DFT results

r2SCAN+rVV10 run on stepped silicon (001)-(2×1) surface, nonrebonded SB edge structure, all other surface sites capped by H, reaction SiH3Cl(g) → SiH2Cl* + H* (dissociative adsorption) at two neighbouring atoms of a step's edge (bare Si and bare Si), surface supercell of 4.73 nm² (remark: its electronic state is in doubt) finished: ZPE shift of the forward reaction barrier, from the adsorbed state = -0.05 eV, ZPE contribution to the saddle-point energy relative to the separated reactants = -0.03 eV
r2SCAN+rVV10 run on hydroxylated α-cristobalite SiO2(101) (single silanols, 4.9 OH/nm²), reaction O-H* + SiH3(NSi2H6) → O-SiH2(NSi2H6)* + H2 (first ligand exchange), simulation cell of area 1.63 nm² finished: vibrational zero-point contribution to the energy barrier from the adsorbed state = -0.06 eV, ΔE_ZPE of the TS, referenced to infinitely separated reactants = -0.04 eV, ΔZPE_ads (pre-reaction state) = 0.02 eV, vibrational zero-point energy of the separated products relative to the separated reactants = -0.16 eV
r2SCAN+rVV10 run on Si0.75Ge0.25(001)-(2×1):H, with the reaction site excluded from the H coverage, reaction SiHCl3(g) → SiHCl2* + Cl* (dissociative adsorption) at the two atoms of one dimer (bare Si and bare Si), surface supercell of 2.41 nm² (remark: one random arrangement of the alloy) finished: ZPE shift of the forward reaction barrier, from the adsorbed state = -0.01 eV, ZPE contribution to the saddle-point energy relative to the separated reactants = 0.00 eV, zero-point vibrational contribution to ΔE_ads in the pre-reaction state = 0.01 eV, zero-point energy correction to the reaction energy from the separated reactants to the product = 0.03 eV
r2SCAN+rVV10 run on hydroxylated bixbyite In2O3(111) surface with a bridging OH density of 3.4 nm⁻², reaction O-H* + MoO2Cl2 → O-MoO2Cl* + HCl (first ligand exchange), surface supercell of 1.78 nm² (remark: a more strongly bound state lies off this path) finished: ZPE shift of the forward reaction barrier, from the adsorbed state = -0.14 eV, zero-point vibrational contribution to ΔE_ads in the pre-reaction state = 0.06 eV
r2SCAN+rVV10 run on bare Ge(100) slab with p(2×2) buckled dimer rows, etch step (*Ge)2(*GeCl)GeCl → the surface without it + GeCl2(g) (GeCl2 leaving, with its neighbour's Cl; once the site has reacted with 1 Cl2), cell area 1.28 nm² (remark: it's only for a move to another site; other bonds change too; the saddle covers only part of the step; the saddle may be that of another motion) finished: zero-point correction to the activation barrier = -0.05 eV
r2SCAN+rVV10 run on anatase TiO2(101) fluorinated to 10.3 F per nm², ligand transfer F* + TiCl4 → Cl* + TiFCl3, which hands Cl to a top Ti atom (originally bonded to 4 O and 2 F), cell area 1.16 nm² finished: difference in zero-point energy between the transition state and the adsorbed state (TS minus adsorbed) = -0.01 eV, change in zero-point energy from the separated reactants to the transition state = 0.01 eV, change in zero-point energy on adsorption, before reaction = 0.01 eV, difference in zero-point vibrational energy between the separated products and the separated reactants = 0.00 eV
r2SCAN+rVV10 run on bare CoSi2(111), ending in a Si-Co-Si trilayer, etch step CH3Cl(g) → CH3 (on 1 Si) + Cl (on 1 Si) (CH3Cl breaking its C-Cl bond), 1.10 nm² cell (remark: a structure isn't fully relaxed; its electronic state is in doubt) finished: difference in zero-point energy between the transition state and the adsorbed state (TS minus adsorbed) = -0.06 eV, change in zero-point energy from the separated reactants to the transition state = -0.03 eV
r2SCAN+rVV10 run on Si(001)-(2×1) with all other surface sites capped by Cl, reaction C2H2(g) → C2H2* (addition to dangling bonds; one C atom bonds to each site) at the two atoms of one dimer (bare Ge and bare Ge), surface supercell of 2.36 nm² finished: ZPE shift of the forward reaction barrier, from the adsorbed state = -0.02 eV, ZPE contribution to the saddle-point energy relative to the separated reactants = 0.02 eV, zero-point vibrational contribution to ΔE_ads in the pre-reaction state = 0.04 eV, zero-point energy correction to the reaction energy from the separated reactants to the product = 0.13 eV
r2SCAN+rVV10 run on F-covered W(110) (8.0 F atoms per nm² on the terrace), etch step *WO2F + *F → WO2F2(g) (the W is an adatom, and takes F from the terrace), cell area 1.13 nm² (remark: the saddle may be that of another motion) finished: zero-point vibrational energy correction to the reaction barrier from the path's starting geometry = -0.01 eV
r2SCAN+rVV10 run on AlN(10-10) fully covered by NH2 on the top Al sites and H on the top N sites, one per site, reaction N-AlMe(OiPr)* + NH3 → N-Al(NH2)(OiPr)* + CH4 (co-reactant's ligand exchange; following N-H* + AlMe2(OiPr) → N-AlMe(OiPr)* + CH4; the grafted Al is bonded to one N and one NH2 of the surface), surface supercell of 0.93 nm² finished: ZPE shift of the forward reaction barrier, from the adsorbed state = -0.15 eV, ZPE contribution to the saddle-point energy relative to the separated reactants = -0.07 eV, zero-point vibrational contribution to ΔE_ads in the pre-reaction state = 0.08 eV, zero-point vibrational contribution to the energy of reaction, from isolated reactants to isolated products = 0.00 eV
r2SCAN+rVV10 run on SrO termination of the clean tetragonal SrTiO3(001) surface, etch step CF4(g) → CF3 (on 1 O and 1 Sr) + F (on 4 Sr and 1 Ti) (CF4 breaking its C-F bond), cell area 1.21 nm² finished: difference in zero-point energy between the transition state and the adsorbed state (TS minus adsorbed) = -0.08 eV, change in zero-point energy from the separated reactants to the transition state = -0.07 eV, change in zero-point energy on adsorption, before reaction = 0.02 eV, zero-point energy correction to the reaction energy, from separated reactants to product = -0.01 eV
r2SCAN+rVV10 run on Cl-covered Mo(110) (5.4 Cl atoms per nm² on the terrace), etch step *MoCl3 + *Cl → MoCl4(g) (the Mo is an adatom, and takes Cl from the terrace), cell area 1.12 nm² (remark: a structure isn't fully relaxed) finished: zero-point correction to the activation barrier = -0.01 eV
r2SCAN+rVV10 run on clean GaN(0001)-2×2 with Ga adatoms, reaction PH3(g) → PH2* + H* (dissociative adsorption; PH2 goes to the Ga rest atom and H to the Ga adatom) at an adatom and the nearest rest atom (bare Ga and bare Ga), 1.05 nm² cell finished: ZPE shift of the forward reaction barrier, from the adsorbed state = -0.14 eV, ZPE contribution to the saddle-point energy relative to the separated reactants = -0.04 eV, zero-point vibrational contribution to ΔE_ads in the pre-reaction state = 0.10 eV, zero-point energy correction to the reaction energy from the separated reactants to the product = 0.03 eV
r2SCAN+rVV10 run on hydroxylated monoclinic HfO2(-111) with 2.3×10¹⁴ cm⁻² terminal and 2.3×10¹⁴ cm⁻² bridging OH groups, reaction O-H* + O-Hf(NMe2)3* → (O)2Hf(NMe2)2* + HNMe2 (later ligand exchange; following O-H* + Hf(NMe2)4 → O-Hf(NMe2)3* + HNMe2; the grafted Hf is bonded to two O of the surface), surface supercell of 1.31 nm² finished: zero-point correction to the activation barrier = -0.15 eV, ΔZPE of reaction (to separated products) = -0.04 eV
r2SCAN+rVV10 run on fluorinated α-Al2O3(0001) with 15.3 F/nm², ligand transfer F* + AlCl(CH3)2 → Cl* + AlF(CH3)2, which hands Cl to a top Al atom (originally bonded to 3 O and 3 F), cell area 1.37 nm² finished: difference in zero-point energy between the transition state and the adsorbed state (TS minus adsorbed) = 0.00 eV, change in zero-point energy from the separated reactants to the transition state = 0.03 eV, change in zero-point energy on adsorption, before reaction = 0.03 eV
r2SCAN+rVV10 run on otherwise clean mixed-dimer GaP(001)-(2×4) surface, reaction H2(g) + CH3* → H* + CH4(g) (exchange with a surface group; the molecule's H atom bonds to the surface group's C atom, and the rest of the molecule stays on the surface) at a surface Ga atom, co-adsorbed H on an adjacent P, slab supercell with 2.36 nm² surface area per side finished: ZPE shift of the forward reaction barrier, from the adsorbed state = 0.03 eV, ZPE contribution to the saddle-point energy relative to the separated reactants = 0.08 eV, zero-point vibrational contribution to ΔE_ads in the pre-reaction state = 0.05 eV, zero-point vibrational contribution to the energy of reaction, from isolated reactants to isolated products = 0.15 eV